Calculated properties

Calculations on tetragonal K5MnZrTaO5F6(111) in P4/nmm with r2SCAN+U+rVV10 yield a γ_surf of 0.85 J m⁻².
Calculations on orthorhombic DyScSe3(121) in Pnma with DFT-r2SCAN (remark: 4f levels left out) yield a valence band maximum below the vacuum level of 5.93 eV.
With DFT-r2SCAN, we obtain for trigonal NbMo2TcGa3Al17 in P312 (spin-orbit: if heavy) a r2SCAN square-wire resistivity ρ (w = 8 nm, T = 300 K, any SOC correction included) of 43.3 micro-ohm cm.
Calculations on monoclinic ordered Cd2In0.5Ga0.5AsS2 in Cm with a fit to the RPA's screening (on r2SCAN's bands) yield a screening parameter μ of 1.20 Å⁻¹.